{"formula": "BaLa3O3", "sg": "R3m", "xc": "r²SCAN", "average volume per atom [A^3/atom]": 21.9}
{"formula": "CaIn2O2", "sg": "Cm", "xc": "r²SCAN", "average volume per atom [A^3/atom]": 16.8}
{"formula": "rhombohedral HfMnO3", "sg": "R-3", "xc": "r²SCAN", "average volume per atom [A^3/atom]": 12.1}
{"formula": "orthorhombic WTaCaC", "sg": "Cmcm", "xc": "r²SCAN", "average volume per atom [A^3/atom]": 19.7}
{"formula": "tetragonal HgRh2Y", "sg": "P4/mmm", "xc": "r2SCAN+rVV10", "average volume per atom [A^3/atom]": 17.5}
{"formula": "orthorhombic Ni2CoGe2", "sg": "P212121", "xc": "r²SCAN", "average volume per atom [A^3/atom]": 12.4}
{"formula": "orthorhombic FeBiCaO4", "sg": "Pca21", "xc": "r2SCAN+U", "average volume per atom [A^3/atom]": 13.2}
{"formula": "cubic Ni4MnY", "sg": "F-43m", "xc": "r²SCAN", "average volume per atom [A^3/atom]": 13.6}
{"formula": "monoclinic Sn3InSb", "sg": "Cm", "xc": "r2SCAN+rVV10", "average volume per atom [A^3/atom]": 27.1}
{"formula": "Al3TiO6", "sg": "P1", "xc": "r2SCAN+U", "average volume per atom [A^3/atom]": 9.1}
{"formula": "tetragonal CrS2", "sg": "I-42d", "xc": "r2SCAN+rVV10", "average volume per atom [A^3/atom]": 22.0}
{"formula": "monoclinic OsScBiKO6", "sg": "P21", "xc": "HSE", "average volume per atom [A^3/atom]": 13.1}
{"formula": "orthorhombic W2TiO7", "sg": "Imm2", "xc": "r2SCAN+U+rVV10", "average volume per atom [A^3/atom]": 12.8}
{"formula": "monoclinic LuSbO4", "sg": "P2/c", "xc": "r²SCAN", "average volume per atom [A^3/atom]": 12.4}
{"formula": "orthorhombic Ir2SnO6", "sg": "Cmmm", "xc": "r2SCAN+rVV10", "average volume per atom [A^3/atom]": 11.0}
{"formula": "orthorhombic TaLu2LiO6", "sg": "Pmn21", "xc": "r²SCAN", "average volume per atom [A^3/atom]": 12.8}
{"formula": "LuBi3O6", "sg": "R-3", "xc": "HSE", "average volume per atom [A^3/atom]": 17.2}
{"formula": "monoclinic TiLuO3", "sg": "Cc", "xc": "r2SCAN+U", "average volume per atom [A^3/atom]": 12.2}
{"formula": "tetragonal PtLa2Ge2", "sg": "I41md", "xc": "r²SCAN", "average volume per atom [A^3/atom]": 24.9}
{"formula": "Au5VO4", "sg": "P-1", "xc": "r2SCAN+U", "average volume per atom [A^3/atom]": 15.8}
{"formula": "orthorhombic Au2BaGeS4", "sg": "Pban", "xc": "r²SCAN", "average volume per atom [A^3/atom]": 26.6}
{"formula": "monoclinic AlN2O6F", "sg": "P21/c", "xc": "r2SCAN+rVV10", "average volume per atom [A^3/atom]": 11.7}
{"formula": "monoclinic Cr5La5O14", "sg": "C2/c", "xc": "r2SCAN+U", "average volume per atom [A^3/atom]": 12.2}
{"formula": "monoclinic InCuBa2S4", "sg": "P21", "xc": "r²SCAN", "average volume per atom [A^3/atom]": 28.2}